Within DFT-HSE06, Cs2NaBAs2 (C2/m) is found to have a computed Eg of 2.20 eV.
Within r2SCAN+rVV10, FrCu2ICl2 (P21/m) is found to have a computed Eg of 2.33 eV.
Within DFT-HSE06, TeO2 (Pnma) is found to have a computed Eg of 4.25 eV. In the lab, TeO2 (amorphous) shows an optical gap of 3.37 eV.
Sr4BiAsI2 (P2/m) was studied in DFT-HSE06, where its computed Eg equals 1.51 eV.
CsH2Br3 (C2/c) was studied in r2SCAN+rVV10, where its computed Eg equals 5.09 eV.
C4H6ON2S2 (P-1) was studied in DFT-HSE06, where its computed Eg equals 3.74 eV.
Sb6O13 (P2_1/m) was studied in DFT-r2SCAN, where its computed Eg equals 2.13 eV.
Within DFT-HSE06, C5H13N3O4S (P-1) is found to have a computed Eg of 4.20 eV.
HfPt3Zn2 (P-3m1) was studied in DFT-r2SCAN, where its computed Eg equals 0.00 eV.
Within DFT-HSE06, Pr(SO4)(OH) (P21/c) (remark: 4f levels left out) is found to have a computed Eg of 7.33 eV.
HfTiNb3 (Cmcm) was studied in DFT-r2SCAN, where its computed Eg equals 0.00 eV.
CaCuSbSe3 (P2_1/m) was studied in DFT-HSE06, where its computed Eg equals 1.42 eV.
Cu2Se (P43212) was studied in DFT-HSE06, where its computed Eg equals 1.27 eV. Experimentally, Cu2Se (phase not stated) has a band gap of 1.4 eV.
Within DFT-HSE06, B5H9 (I4mm) is found to have a computed Eg of 6.70 eV.
Within r2SCAN+rVV10, Cs4NaCe3Te8 (R-3m) is found to have a computed Eg of 0.00 eV.
In3SbS6 (P2_1/m) was studied in DFT-HSE06, where its computed Eg equals 2.28 eV.